DFT results

PET-MAD-S 1.6 (machine-learned potential) gives HfZr2TiSi8 [Cm] (+4.5% shear strain between [001] and [010]) an energy relative to the unstrained cell of 10.82 meV/atom and a shear stress of 4.838 GPa.